We ran DFT-r2SCAN on hexagonal La10N3Si8 [P-62m] and found that its real permittivity ε′ at 633 nm is 6.2 and its optical dielectric constant (imaginary part, 633 nm) is 16. When Ra4AcMn3O12 [R-3m] is calculated with r2SCAN+U, the mean atoms-in-molecules (AIM) basin volume for Ra is 26.4 Å^3, the mean atoms-in-molecules (AIM) basin volume for Mn is 6.6 Å^3, the mean atoms-in-molecules (AIM) basin volume for Ac is 20.4 Å^3 and the mean atoms-in-molecules (AIM) basin volume for O is 13.6 Å^3.